First-principles data

Task: estimate the DFT (PBEsol) result for the band of the rock of CH3 bonded to N (mixed with the antisymmetric deformation of CH3 bonded to N; the highest in wavenumber of 4 such; one mode per cell) at the reacting site after the step SiMe3(NMe2) → SiMe3* + NMe2* on bare α-quartz SiO2(0001), closed by siloxane bridges (1.4 nm² cell) (remark: not checked against measurements; the product may have lower forms; rough, from few k-points).
Answer: infrared intensity per cell, sum of the two in-plane polarizations 16 km/mol

Task: estimate the rev-vdW-DF2 result for the band of the antisymmetric Hf-O stretch of O bonded to three Hf and Mo (mixed with the Mo-O stretch of O bonded to three Hf and Mo; the highest in wavenumber of 3 such; one mode per cell) at the reacting site after the step O-MoF5* + H2O → O-MoF4(OH)* + HF (earlier: MoF6 binds at O-H and loses F as HF) on (-111) facet of monoclinic HfO2 hydroxylated to 2.3 terminal and 2.3 bridging OH sites per nm² (1.3 nm² per periodic cell) (remark: not checked against measurements; other bonds also changed, which the equation doesn't show; the product may have lower forms; less sure, as it couples to atoms that were held).
Answer: I_IR per cell (E ⊥ surface) 30 km/mol

Task: estimate the DFT (PBEsol) result for the band of the bend of CH bonded to two C and Hf (mixed with the C-C stretch of CH bonded to two C and Hf; the 2nd highest in wavenumber of 5 such; 3 modes per cell) at the reacting site after the step N-H* + Hf(MeCp)2Me(OMe) → N-Hf(MeCp)2(OMe)* + CH4 on β-Si3N4(0001) with surface densities of 6.0 nm⁻² for NH2 and 6.0 nm⁻² for NH (1.5 nm² per periodic cell) (remark: not checked against measurements; the product may have lower forms).
Answer: I_IR per cell (E ⊥ surface) 1.2 km/mol

Q: What does rev-vdW-DF2 give for the band of the bend of OH bonded to Ga and In (mixed with the Si-O stretch of OH bonded to Si; the lower in wavenumber of 2 such; one mode per cell) at the reacting site after the step O-SiH3* + H2O → O-SiH2(OH)* + H2 (earlier: SiH3(NiPr2) binds at O-H and loses NiPr2 as HNiPr2) on OH-terminated amorphous InGaZnO4 (6.9 OH nm⁻²) (1.2 nm² per periodic cell) (remark: not checked against measurements; one small patch, and a learned potential made the glass; the product may have lower forms)?
A: The I_IR per cell (E ⊥ surface) is 0.0 km/mol.

Task: estimate the DFT (PBEsol) result for the band of the bend of CH bonded to two C and Pt (mixed with the C-C stretch of CH bonded to two C and Pt; the 3rd highest in wavenumber of 7 such; 2 modes per cell) at the reacting site after the step Pt(MeCp)Me3 → Pt(MeCp)Me2* + Me* on Ru(0001), with a quarter layer of O in hcp hollows (2×2) (1.0 nm² cell) (remark: not checked against measurements; the product may have lower forms).
Answer: I_IR per cell (E ⊥ surface) 0.7 km/mol

Task: estimate the r2SCAN+rVV10 result for the band of the Ge-N stretch of N bonded to two C and Ge (mixed with the motion of the slab's own bonds; the lower in wavenumber of 2 such; one mode per cell) at the reacting site after the step Hf(NEtMe)4 → Hf(NEtMe)3* + NEtMe* on adsorbate-free Ge(100) with tilted dimers in a p(2×2) arrangement (1.3 nm² per periodic cell) (remark: not checked against measurements; the product may have lower forms).
Answer: I_IR per cell (E ⊥ surface) 0.9 km/mol

Q: What does DFT (PBEsol) give for the band of the wag of NH2 bonded to Si (3 modes per cell) at the reacting site before the step N-H* + SiMe3(NMe2) → N-SiMe3* + HNMe2 on Si(100)-(2×1), with one NH2 and one H on each dimer, and every NH2 on the same side of the row (1.2 nm² cell) (remark: not checked against measurements)?
A: The I_IR per cell (E ⊥ surface) is 150 km/mol.

Task: estimate the DFT (PBEsol) result for the band of the antisymmetric deformation of CH3 bonded to Mo and Si (mixed with the umbrella of CH3 bonded to N; the higher in wavenumber of 2 such; 2 modes per cell) at the reacting site after the step SiMe3(NMe2) → SiMe3* + NMe2* on clean Mo(110) surface (1.1 nm² per periodic cell) (remark: not checked against measurements; the product may have lower forms).
Answer: I_IR per cell (E ⊥ surface) 2.0 km/mol

Q: What does rev-vdW-DF2 give for the band of the antisymmetric deformation of CH3 bonded to N (mixed with the umbrella of CH3 bonded to N; 12 modes per cell) at the reacting site after the step C-H* + Hf(NMe2)4 → C-Hf(NMe2)3* + HNMe2 on diamond(111) with 1 ML of H (one on each surface C atom) (0.9 nm² per periodic cell) (remark: not checked against measurements; the product may have lower forms)?
A: The I_IR per cell (E ⊥ surface) is 17 km/mol.